ErIrSi [Pnma] was studied in r2SCAN, where its bulk elastic modulus equals 162 GPa.